Calculated properties

## ordered Mg0.5Cd0.25Zn0.25O (No. 6), +2.25% shear strain between [001] and [010]
r²SCAN results
E(ε) − E(0): 0.629 meV/atom
shearing stress (τ): 0.710 GPa